KGaTe2 [I4/mcm] / r²SCAN+rVV10 / shear modulus G: 15 GPa / modulus of elasticity: 38 GPa